Simulation summary

* SrPdTeO6 (P312, no. 149): DFT-HSE06 E_form -1.36 eV/atom